compound	system	theory	remark	result
amorphous 1:1:4 indium-gallium-zinc oxide	Zn atom (with a share of the trapped electrons; neighbours O at 1.91, 1.92, 1.97 and 2.17 Å; nearest metal Zn at 2.74 Å; 2.82 Å from the defect) at an O vacancy (charge 0; the missing O was bonded to 4 Zn; nearest metals Zn at 1.5 Å, Zn at 1.8 Å, Zn at 1.9 Å, Zn at 2.8 Å and Zn at 3.3 Å)	HSE06 on r2SCAN geometries	such values missed their lab check; a learned potential made the glass	quadrupole coupling C_Q of ⁶⁷Zn 31.8 MHz; field-gradient asymmetry η 0.76
am-InGaZnO4	Zn atom (bonded to 4 O; 3.28 Å from the defect) at interstitial H (charge +1; as a hydroxyl; nearest metals Ga at 2.5 Å, In at 2.6 Å, In at 2.7 Å, In at 2.9 Å and Ga at 2.9 Å)	HSE06 on r2SCAN geometries	such values missed their lab check; a learned potential made the glass; includes a lasting rearrangement of the glass	quadrupole coupling C_Q of ⁶⁷Zn -30.5 MHz
amorphous 1:3:6 indium-gallium-zinc oxide	Zn atom (bonded to 4 O; 3.96 Å from the defect) at an O vacancy (charge +2; the missing O was bonded to 1 In, 2 Ga and 1 Zn; nearest metals Zn at 2.3 Å, In at 2.6 Å, Ga at 2.8 Å, Ga at 2.9 Å and Ga at 3.1 Å)	LAK on r2SCAN geometries	such values missed their lab check; a learned potential made the glass; the sign means little, as η is near 1	quadrupole coupling C_Q of ⁶⁷Zn -20.4 MHz
amorphous In-Zn oxide (In:Zn = 1:1)	Zn atom (bonded to 3 O; to 4 O without the defect; 1.59 Å from the defect) at an O vacancy (charge 0; the missing O was bonded to 2 In and 2 Zn; nearest metals Zn at 1.6 Å, In at 2.0 Å, Zn at 2.1 Å, In at 2.3 Å and Zn at 3.4 Å)	r2SCAN	such values missed their lab check; a learned potential made the glass; it may ionize in a larger cell	quadrupole coupling C_Q of ⁶⁷Zn 19.4 MHz; field-gradient asymmetry η 0.21
amorphous In-Ga-Zn oxide (In:Ga:Zn = 2:3:1)	Zn atom (bonded to 4 O; 3.44 Å from the defect) at an O vacancy (charge +2; the missing O was bonded to 1 In and 2 Ga; nearest metals In at 2.2 Å, Ga at 2.2 Å, Ga at 2.3 Å, In at 3.4 Å and Zn at 3.4 Å)	HSE06 on r2SCAN geometries	such values missed their lab check; a learned potential made the glass	quadrupole coupling C_Q of ⁶⁷Zn 14.2 MHz
amorphous 1:3:2 indium-gallium-zinc oxide	Zn atom (bonded to 4 O at 1.89 to 2.06 Å), melt-quench model no. 2, without defects	r2SCAN	such values missed their lab check; a learned potential made the glass	quadrupole coupling C_Q of ⁶⁷Zn -19.7 MHz; field-gradient asymmetry η 0.15
amorphous In-Ga-Zn oxide (In:Ga:Zn = 1:1:2)	Zn atom (bonded to 4 O at 1.91 to 2.03 Å), defect-free, quenched sample 3	HSE06 on r2SCAN geometries	such values missed their lab check; a learned potential made the glass	quadrupole coupling C_Q of ⁶⁷Zn 15.5 MHz
amorphous In-Zn mixed oxide with a molar In-to-Zn ratio of 1:3	Zn atom (bonded to 4 O; to 3 O without the defect; 2.60 Å from the defect) at an O vacancy holding two H (charge +2; as one H on metal and a hydroxyl; the missing O was bonded to 2 In and 2 Zn; nearest metals Zn at 1.8 Å, Zn at 2.3 Å, In at 2.5 Å, In at 2.6 Å and Zn at 2.8 Å)	LAK on r2SCAN geometries	such values missed their lab check; a learned potential made the glass	quadrupole coupling C_Q of ⁶⁷Zn 40.4 MHz
amorphous 2:1:1 indium-gallium-zinc oxide	Zn atom (bonded to 4 O; 2.95 Å from the defect) at an O vacancy holding one H (charge +1; as H on metal; the missing O was bonded to 2 In, 1 Ga and 1 Zn; nearest metals In at 2.1 Å, Zn at 2.2 Å, In at 2.2 Å, Ga at 2.5 Å and Zn at 3.0 Å)	HSE06 on r2SCAN geometries	such values missed their lab check; a learned potential made the glass	quadrupole coupling C_Q of ⁶⁷Zn 23.2 MHz
amorphous In-Zn oxide (In:Zn = 2:1)	Zn atom (bonded to 5 O at 1.96 to 2.07 Å), defect-free, quenched sample 2	HSE06 on r2SCAN geometries	such values missed their lab check; a learned potential made the glass	quadrupole coupling C_Q of ⁶⁷Zn -11.2 MHz
amorphous In-Ga-Zn oxide (In:Ga:Zn = 5:1:6)	Zn atom (bonded to 4 O; 3.29 Å from the defect) at an O vacancy holding one H (charge +1; as H on metal; the missing O was bonded to 1 In, 1 Ga and 1 Zn; nearest metals Zn at 1.8 Å, Ga at 2.0 Å, In at 2.7 Å, Zn at 3.3 Å and Zn at 3.4 Å)	HSE06 on r2SCAN geometries	such values missed their lab check; a learned potential made the glass	quadrupole coupling C_Q of ⁶⁷Zn 43.3 MHz
amorphous In-Ga-Zn oxide (In:Ga:Zn = 2:1:3)	Zn atom (bonded to 5 O at 1.92 to 2.50 Å), defect-free, quenched sample 1	LAK on r2SCAN geometries	such values missed their lab check; a learned potential made the glass	quadrupole coupling C_Q of ⁶⁷Zn -22.4 MHz
amorphous In-Zn oxide (In:Zn = 1:2)	Zn atom (bonded to 5 O at 2.01 to 2.33 Å), defect-free, quenched sample 1	r2SCAN	such values missed their lab check; a learned potential made the glass	quadrupole coupling C_Q of ⁶⁷Zn -15.5 MHz; field-gradient asymmetry η 0.59
amorphous 1:2:1 indium-gallium-zinc oxide	Zn atom (bonded to 4 O; 3.69 Å from the defect) at an O vacancy (charge +2; the missing O was bonded to 2 Ga and 1 Zn; nearest metals Zn at 2.2 Å, Ga at 2.3 Å, Ga at 2.3 Å, Ga at 3.0 Å and Ga at 3.2 Å)	r2SCAN	such values missed their lab check; a learned potential made the glass; the sign means little, as η is near 1	quadrupole coupling C_Q of ⁶⁷Zn 23.1 MHz; field-gradient asymmetry η 0.90
amorphous 3:1:2 indium-gallium-zinc oxide	Zn atom (bonded to 4 O; 2.62 Å from the defect) at interstitial H (charge -1; as a hydroxyl; nearest metals Zn at 2.5 Å, Ga at 2.6 Å, Zn at 2.6 Å, Zn at 2.6 Å and In at 2.7 Å)	r2SCAN	such values missed their lab check; a learned potential made the glass; it may ionize in a larger cell; metals trap two of the electrons, and in HSE06 such forms are almost never as stable as charge +1; includes a lasting rearrangement of the glass	quadrupole coupling C_Q of ⁶⁷Zn 16.5 MHz; field-gradient asymmetry η 0.69
amorphous In-Ga-Zn oxide (In:Ga:Zn = 4:2:3)	Zn atom (bonded to 5 O; to 4 O without the defect; 3.52 Å from the defect) at an O vacancy (charge +2; the missing O was bonded to 2 In, 1 Ga and 1 Zn; nearest metals Zn at 1.8 Å, Ga at 2.5 Å, In at 2.6 Å, In at 2.7 Å and Zn at 3.5 Å)	r2SCAN	such values missed their lab check; a learned potential made the glass; the structure isn't a minimum in HSE06	quadrupole coupling C_Q of ⁶⁷Zn 5.1 MHz; field-gradient asymmetry η 0.80
amorphous Ga-Zn mixed oxide with a molar Ga-to-Zn ratio of 2:1	Zn atom (bonded to 4 O; 2.76 Å from the defect) at an O vacancy (charge 0; the missing O was bonded to 1 Ga and 2 Zn; nearest metals Zn at 1.3 Å, Ga at 1.8 Å, Zn at 2.8 Å, Ga at 3.0 Å and Zn at 3.1 Å)	HSE06 on r2SCAN geometries	such values missed their lab check; a learned potential made the glass; includes a lasting rearrangement of the glass	quadrupole coupling C_Q of ⁶⁷Zn -34.8 MHz
amorphous 3:1:1 indium-gallium-zinc oxide	Zn atom (bonded to 4 O at 2.00 to 2.03 Å), melt-quench model no. 2, without defects	r2SCAN with semicore states	such values missed their lab check; a learned potential made the glass; the sign means little, as η is near 1	quadrupole coupling C_Q of ⁶⁷Zn 13.3 MHz
amorphous Ga-Zn mixed oxide with a molar Ga-to-Zn ratio of 1:5	Zn atom (bonded to 4 O; 2.52 Å from the defect) at interstitial H (charge +1; as a hydroxyl; nearest metals Zn at 2.4 Å, Zn at 2.5 Å, Zn at 2.5 Å, Zn at 2.6 Å and Zn at 2.6 Å)	HSE06 on r2SCAN geometries	such values missed their lab check; a learned potential made the glass; the sign means little, as η is near 1	quadrupole coupling C_Q of ⁶⁷Zn -26.6 MHz
amorphous In-Zn mixed oxide with a molar In-to-Zn ratio of 1:5	Zn atom (bonded to 3 O; to 4 O without the defect; 1.71 Å from the defect) at an O vacancy (charge 0; the missing O was bonded to 1 In and 3 Zn; nearest metals Zn at 1.6 Å, Zn at 1.7 Å, In at 2.2 Å, Zn at 2.6 Å and Zn at 3.1 Å)	r2SCAN	such values missed their lab check; a learned potential made the glass	quadrupole coupling C_Q of ⁶⁷Zn -20.7 MHz; field-gradient asymmetry η 0.61